First-principles data

formula, system, method, bond distance R(F–C) [Å], adsorbate–surface F–Ti bond length [Å], height z (z = 0 at the top heavy atom of the adsorbate-free surface) [Å]
bare TiN(100), "F atom (bonded to C, and to Ti of the surface) of intact adsorbed CH3F, coverage 0.86 per nm²", r2SCAN+rVV10, 1.41, 2.33, 2.2